First-principles data

Calculations on Hf-site Ta (TaHf) in ferroelectric orthorhombic HfO2 (charge -2, spin 1/2, about C1 symmetry, nucleus: Hf with 7 O at 2.04 to 2.24 Å, 3.38 Å from the atom with the most spin) with r²SCAN on HSE06 geometries (remark: hardly checked against measurements for such a metal; this charge is never the stable one; the electron may be partly the host's own; the isotropic part lacks core polarization) yield an isotropic ¹⁷⁷Hf hyperfine coupling a of 25.8 MHz and an axial ¹⁷⁷Hf hyperfine coupling b (A∥ = a + 2b) of -0.67 MHz.